DFT results

Within PBEsol on HSE06 geometries, the Vac<sub>Ge</sub>–As<sub>Ge</sub> center in Ge (germanium) (at the measured lattice, charge 0, spin 1/2, about Cs symmetry, nucleus: Ge with 3 Ge at 2.47 to 2.48 Å, with the most spin) (remark: probably depends on the cell's size; sensitive to the k-mesh; rough, as it's sensitive to the k-mesh; the isotropic part lacks core polarization) is found to have an isotropic ⁷³Ge hyperfine constant of -118 MHz and an anisotropic ⁷³Ge hyperfine coupling constant b (A∥ = a + 2b) of -8.38 MHz.
An O atom (bonded to 3 In and 1 Zn; 3.27 Å from the defect) at interstitial H (charge -1; as a hydroxyl; nearest metals In at 2.6 Å, Zn at 2.8 Å, In at 2.8 Å, In at 2.9 Å and In at 3.0 Å) in In-Ga-Zn oxide (amorphous, 3:1:1 metal atomic ratio) was studied in LAK on r²SCAN geometries (remark: such values missed their lab check; a learned potential made the glass; it may ionize in a larger cell; metals trap two of the electrons, and in HSE06 such forms are almost never as stable as charge +1; includes a lasting rearrangement of the glass), where its nuclear quadrupole coupling constant C_Q of ¹⁷O equals -2.10 MHz.
The ligand transfer F* + SiCl2(CH3)2 → Cl* + SiFCl(CH3)2, which hands Cl to a top Ga atom (originally bonded to 3 N and 3 F) on GaN(0001) with 75 % F coverage relative to top-layer Ga (surface unit cell of 1.40 nm²) was studied in RPBE//r²SCAN+rVV10 (remark: r2SCAN+rVV10 missed its lab check on barriers; a higher saddle may lie on the way; other bonds change too; the polar slab has an unscreened field), where its reaction barrier with respect to the adsorbed reactant equals 0.37 eV, its transition-state energy relative to the separated reactants equals 0.23 eV, its energy barrier of the back reaction from the adsorbed products equals 0.92 eV and its effective activation energy E<sub>a</sub>,eff (largest uphill climb from any state to a later one, desorption included) equals 0.37 eV.
Within r²SCAN ΔSCF on r²SCAN+rVV10 geometries, a surface Hf atom (bonded to 5 O and F, and to Cl of the adsorbate; 3.3 Å below the adsorbate-free surface's top heavy atom) beside intact adsorbed BCl3 on a-HfO<sub>2</sub> (6.7 F/nm²) (surface concentration Γ = 0.84 nm⁻²) (remark: its lab check passed, but had no case like this; one small patch, and a learned potential made the glass; the surface is metastable, as it has a lower form; less sure for a transition metal in a compound) is found to have a ΔE<sub>B</sub>(Hf 4f7/2) relative to the substrate line of 0.84 eV, a Hf 4f7/2 XPS shift due to initial-state effects, measured from the substrate's own peak of 0.79 eV and a ΔBE_final(Hf 4f7/2) vs. substrate peak of 0.05 eV.
Within PBEsol on HSE06 geometries, the point defect Y<sub>Hf</sub> in HfZrO<sub>4</sub> (HZO) [Pc, #7] (polar orthorhombic phase, Hf and Zr in alternate (001) planes, charge 0, spin 1/2, about C1 symmetry, nucleus: Zr with 7 O at 2.05 to 2.23 Å, 3.16 Å from the atom with the most spin) (remark: a lower, rearranged state exists; the defect's images may have set the spin's place) is found to have an e²qQ/h (⁹¹Zr) of 17.2 MHz and a net unpaired spin inside the atomic Voronoi polyhedron of -0.005 electrons.
An ordered monolayer of the phosphonic acid C11H23O3P (R-PO(OH)2 → RPO3H* + H*, R = undec-10-enyl, H* on a surface anion) on clean AlN(10-10) surface (4.32 molecules/nm², 2 per cell) was studied in optB88-vdW on rev-vdW-DF2 geometries (remark: this kind of calculation missed its lab check; such changes were mostly too negative; protons moved, so the layer isn't quite the equation's product; the molecules pull a cation off the surface, and may etch it), where its work function shift ΔΦ on coating (vacuum-level step, excluding band bending) equals -0.98 eV.
The etch step (*Si)(*SiF)2SiF + H(g) → Si-H-Si, with the radical bridging the two atoms whose bond has parted (H• breaking the Si-Si chain bond) on Si(110), with one F on each top Si atom (1.25 nm² cell) was studied in r²SCAN+rVV10 (remark: not checked against measurements), where its reaction energy from separated reactants to product equals -0.44 eV.
Within DD-PBE0 on HSE06 geometries, Al on Y's site next to N on O's site in cubic Y2O3 [Ia-3] (charge 0, spin 1/2, on the Y site with 6 O at a mean 2.28 Å, about C1 symmetry, nucleus: Y with 5 O at 2.17 to 2.36 Å and 1 N at 2.56 Å, 2.56 Å from the atom with the most spin) (remark: the isotropic part lacks core polarization) is found to have an isotropic HFCC of ⁸⁹Y of -12.8 MHz and an Y-89 axial HFCC b (A∥ = a<sub>iso</sub> + 2b) of -3.75 MHz.
(100) cleavage with S replacing Mo atoms at the fracture plane in cubic Mo (molybdenum) [Im-3m, #229] (S areal density 2.52 nm⁻², i.e. 1 per 4 in-plane primitive cells, uncharged cell, interlayer spacing 1.58 Å at the cut) was studied in r²SCAN (remark: r2SCAN probably overstates the clean faces' magnetism), where its unrelaxed separation energy at an opening displacement of 2.2 Å equals 5.396 J m⁻² and its unrelaxed cleavage energy at full separation equals 6.359 J m⁻².
an isolated Mo adatom on strained Au(111) (in-plane ε<sub>xx</sub> = ε<sub>yy</sub> = −3%) was studied in RPBE (remark: not checked against measurements; the adatom is metastable, as it's lower once it enters or rearranges the surface), where its hopping barrier along the easiest diffusion direction equals 0.023 eV.
Within r²SCAN, interstitial Ni in Ta [P42/mnm] is found to have a Ni Bader charge of -1.41 e, a magnetic moment on the Ni atom of 0 μ_B, a V<sub>rel</sub> of 12.7 Å3 and a minimum Ni-Ta distance of 2.24 Å.
Within r²SCAN, zinc interstitial at the Sb-core 30-degree Shockley partial in cubic AlSb (aluminum antimonide) [F-43m, #216] (Burgers vector 1/6⟨112⟩, line along ⟨110⟩, glide plane (111), core structure: glide set, with its core atoms paired along the line, one defect per 17.5 Å of line) (remark: not checked against measurements) is found to have an ε(+2/+1) − E<sub>VBM</sub> in the bulk of 0.16 eV and an ε(+1/0) − E<sub>VBM</sub> in the bulk of 0.37 eV.
Within harmonic transition-state theory on RPBE//rev-vdW-DF2, the reaction cyclo[CH<sub>2</sub>CH<sub>2</sub>CH<sub>2</sub>CH<sub>2</sub>CH<sub>2</sub>]* → cyclo[CH<sub>2</sub>CH<sub>2</sub>CH<sub>2</sub>CH<sub>2</sub>CH]* + H* on Al/Cu-terminated η2-CuAl(001) (axes b < c < a) (remark: the reactant is unbound in this method, so this means little) is found to have a log10(k<sub>f</sub>/s⁻¹) at 200 °C of -2.2, a log10(k<sub>f</sub>/s⁻¹) at 300 °C of 0.3 and a log10(k<sub>f</sub>/s⁻¹) at 400 °C of 2.0.
Within LAK on r²SCAN geometries, an H atom (neighbours In at 1.91 Å (which has 5 O), In at 1.91 Å (3 O); nearest O at 2.46 and 2.51 Å) at an O vacancy holding two H (charge 0; as two H on metals; the missing O was bonded to 4 In; nearest metals In at 2.1 Å, In at 2.2 Å, In at 2.4 Å, In at 2.9 Å and In at 3.9 Å) in In<sub>2</sub>O<sub>3</sub> (amorphous) (remark: such values missed their lab check, which had only other elements; a learned potential made the glass) is found to have a ²H quadrupole coupling constant C_Q of 0.041 MHz and a η<sub>Q</sub> of 0.60.
Within r²SCAN, a Zn atom (neighbours O at 1.95, 1.98, 2.00 and 2.07 Å; nearest metal Zn at 2.68 Å; 2.52 Å from the defect) at interstitial H (charge +1; as a hydroxyl; nearest metals Zn at 2.5 Å, Zn at 2.6 Å, Zn at 2.6 Å, In at 2.6 Å and In at 2.8 Å) in indium zinc oxide (amorphous, 1 In per 1 Zn) (remark: not checked against measurements; a learned potential made the glass; without the cell's charged background, about 0.2 eV higher per unit of positive charge; with the core hole its sign may differ) is found to have an initial-state Zn 1s core-level shift (CLS) from the mean Zn binding energy in the defect-free film of 0.51 eV and a Zn 1s BE shift (initial state only, same atom, defective minus pristine) of 0.36 eV.
Ti on Si's site near the interface of SiO2 on Si3N4 (1.1 Å into the amorphous SiO2 from interface 2, at a site bonded to 1 N + 3 O) was studied in TASK (remark: one site in one model; the same calculation in HSE06 missed its lab check), where its 0/-1 CTL referenced to the VBM of amorphous Si<sub>3</sub>N<sub>4</sub> equals 2.58 eV.